* InF3 [Pm-3m], -3.6% biaxial strain in the (001) plane: DFT (LDA) energy relative to the unstrained cell 43.43 meV/atom, mean in-plane stress, positive in tension -12.35 GPa
* tetragonal Cs₂PdI₆ [I4/mmm, no. 139], biaxially strained by +0.5% in the (001) plane: WC energy relative to the unstrained cell 0.165 meV/atom, mean in-plane stress, positive in tension 0.166 GPa
* rhombohedral Ba₂BiTaO₆ [R-3, no. 148], biaxially strained by +2% in the (0001) plane: MACE-MPA-0 (machine-learned potential) energy relative to the unstrained cell 9.279 meV/atom, mean in-plane stress, positive in tension 4.504 GPa
* tetragonal AlBN₂ [P-4m2, no. 115], biaxially strained by +1% in the (110) plane: MACE-MPA-0 (machine-learned potential) energy relative to the unstrained cell 1.596 meV/atom, mean in-plane stress, positive in tension 3.094 GPa
* rock salt aluminium nitride, biaxially strained by -1% in the (001) plane: DFT-PBEsol energy relative to the unstrained cell 2.736 meV/atom, mean in-plane stress, positive in tension -5.463 GPa
* Mo2N [I41/amd], +3% biaxial strain in the (001) plane, other dimensions held: PET-OMAD-S (machine-learned potential) energy relative to the unstrained cell 41.10 meV/atom, mean in-plane stress, positive in tension 17.27 GPa
* tetragonal In₂AsP [P-4m2, no. 115], biaxially strained by -1.2% in the (001) plane: GFN1-xTB (tight binding) energy relative to the unstrained cell 1.536 meV/atom, mean in-plane stress, positive in tension -0.748 GPa
* Ag7Cd [Cmmm], +2% biaxial strain in the (010) plane: DFT (LDA) (remark: doubtful) energy relative to the unstrained cell 3.949 meV/atom